compound & system & functional & remark & result \\
\hline
amorphous In-Ga oxide (In:Ga = 3:1) & O atom (bonded to 1 In and 2 Ga; 3.10 Å from the defect) at interstitial H (charge +1; as a hydroxyl; nearest metals In at 2.8 Å, Ga at 2.9 Å, In at 2.9 Å, In at 3.1 Å and In at 3.1 Å) & HSE06 on r2SCAN geometries & such values missed their lab check; a learned potential made the glass; includes a lasting rearrangement of the glass & NQCC C_Q for ¹⁷O 5.63 MHz \\
amorphous In-Ga-Zn oxide (In:Ga:Zn = 3:1:2) & O atom (bonded to 3 In and 1 Zn at 1.92 to 2.23 Å), defect-free, quenched sample 1 & r2SCAN meta-GGA & such values missed their lab check; a learned potential made the glass; the sign means little, as η is near 1 & NQCC C_Q for ¹⁷O 1.44 MHz; quadrupolar asymmetry 0.93 \\
In-Ga-Zn oxide (amorphous, 1:1:2 metal atomic ratio) & O atom (bonded to 1 In, 1 Ga and 2 Zn at 1.81 to 2.16 Å), sample 3, generated by quenching, no defect introduced & HSE06 on r2SCAN geometries & such values missed their lab check; a learned potential made the glass & NQCC C_Q for ¹⁷O -1.69 MHz \\
amorphous oxide of Ga and Zn in the atomic ratio 1:5 & O atom (bonded to 1 Ga and 2 Zn; 1.76 Å from the defect) at interstitial H (charge +1; as a hydroxyl; nearest metals Zn at 2.3 Å, Zn at 2.4 Å, Zn at 2.5 Å, Zn at 2.7 Å and Zn at 3.0 Å) & HSE06 on r2SCAN geometries & such values missed their lab check; a learned potential made the glass & NQCC C_Q for ¹⁷O -4.11 MHz \\
amorphous InGaZnO4 (cooled at 3 K/ps) & O atom (bonded to 1 In, 1 Ga and 1 Zn at 1.83 to 2.07 Å), defect-free, quenched sample 8 & r2SCAN with semicore states & such values missed their lab check; a learned potential made the glass; the sign means little, as η is near 1 & NQCC C_Q for ¹⁷O 2.98 MHz \\
amorphous In-Ga-Zn oxide (In:Ga:Zn = 4:2:3) & O atom (bonded to 1 Ga and 3 Zn; 3.86 Å from the defect) at an O vacancy (charge +2; the missing O was bonded to 2 In, 1 Ga and 1 Zn; nearest metals Zn at 2.0 Å, In at 2.2 Å, Ga at 2.3 Å, In at 2.6 Å and Zn at 3.1 Å) & HSE06 on r2SCAN geometries & such values missed their lab check; a learned potential made the glass & NQCC C_Q for ¹⁷O 2.39 MHz \\
amorphous In-Ga-Zn oxide (In:Ga:Zn = 2:1:3) & O atom (bonded to 2 In and 2 Zn; 2.65 Å from the defect) at an O vacancy (charge +2; the missing O was bonded to 1 In, 1 Ga and 2 Zn; nearest metals Zn at 2.1 Å, Zn at 2.2 Å, In at 2.4 Å, Ga at 2.5 Å and In at 3.0 Å) & HSE06 on r2SCAN geometries & such values missed their lab check; a learned potential made the glass & NQCC C_Q for ¹⁷O 1.22 MHz \\
amorphous In-Ga-Zn oxide (In:Ga:Zn = 1:1:4) & O atom (bonded to 1 In and 3 Zn; 3.92 Å from the defect) at an O vacancy holding two H (charge +2; as one H on metal and a hydroxyl; the missing O was bonded to 4 Zn; nearest metals Zn at 2.0 Å, Zn at 2.3 Å, Zn at 2.3 Å, Zn at 2.3 Å and Zn at 3.5 Å) & HSE06 on r2SCAN geometries & such values missed their lab check; a learned potential made the glass; the sign means little, as η is near 1 & NQCC C_Q for ¹⁷O -3.53 MHz \\
amorphous In-Ga-Zn oxide (In:Ga:Zn = 1:3:2) & O atom (bonded to 2 Ga and 2 Zn at 1.95 to 2.05 Å), defect-free, quenched sample 1 & HSE06 on r2SCAN geometries & such values missed their lab check; a learned potential made the glass & NQCC C_Q for ¹⁷O -2.20 MHz \\
Ga2O3 in the amorphous state & O atom (bonded to 3 Ga; 2.70 Å from the defect) at interstitial H (charge -1; as a hydroxyl; nearest metals Ga at 2.4 Å, Ga at 2.7 Å, Ga at 2.8 Å, Ga at 2.9 Å and Ga at 3.1 Å) & LAK on r2SCAN geometries & such values missed their lab check; a learned potential made the glass; metals trap two of the electrons, and in HSE06 such forms are almost never as stable as charge +1 & NQCC C_Q for ¹⁷O 5.52 MHz \\
amorphous In-Ga-Zn oxide (In:Ga:Zn = 2:1:1) & O atom (bonded to 3 In at 2.05 to 2.11 Å), defect-free, quenched sample 3 & HSE06 on r2SCAN geometries & such values missed their lab check; a learned potential made the glass & NQCC C_Q for ¹⁷O 5.61 MHz \\
In-Ga-Zn oxide (amorphous, 5:1:6 metal atomic ratio) & O atom (bonded to 3 In and 1 Zn; 3.35 Å from the defect) at an O vacancy (charge 0; the missing O was bonded to 1 In and 3 Zn; nearest metals In at 1.5 Å, Zn at 1.5 Å, Zn at 2.4 Å, Zn at 2.9 Å and In at 3.5 Å) & r2SCAN meta-GGA & such values missed their lab check; a learned potential made the glass; it may ionize in a larger cell; the sign means little, as η is near 1 & NQCC C_Q for ¹⁷O 1.60 MHz; quadrupolar asymmetry 0.90 \\